Within PBEsol, YGaAl2O6 in R32 (R3 order with 75% unlike pairs) (remark: doubtful: it includes the strain energy of another functional's geometry) is found to have an energy per atom referenced to the R3-ordered phase with 100% unlike pairs of 16.07 meV/atom. PbBi2ZrO6 in R3 (80% unlike-species pairs, R3 ordering) was studied in LDA, where its energy per atom referenced to the R3-ordered phase with 100% unlike pairs equals 4.400 meV/atom.